First-principles data

r2SCAN with spin–orbit coupling run on Zr2IBr5 [Amm2] finished: spin splitting of the valence band = 0.00 meV, linear spin-splitting coefficient for holes = 0.07 eV Å, conduction-band spin splitting Δc = 0.00 meV
r²SCAN run on Sc₂AuZn₃ [Fmmm] finished: V/N = 17.4 A^3/atom
r²SCAN run on CaIr12B6 [R-3m] finished: B quadrupolar coupling magnitude = 0.578 MHz, highest B NQR frequency = 0.322 MHz
r²SCAN run on LaRhGa2 [Cmcm] finished: L* value = 78, color coordinate a* = 1, b* = 2, CIELAB chroma C* = 3